First-principles data

DFT-r2SCAN gives a Mo3S4/4H-SiC(0001) Schottky junction an interface energy of 2.00 J m⁻². DFT-r2SCAN gives Ag3Sn on Si(111) an interface energy of 0.64 J m⁻².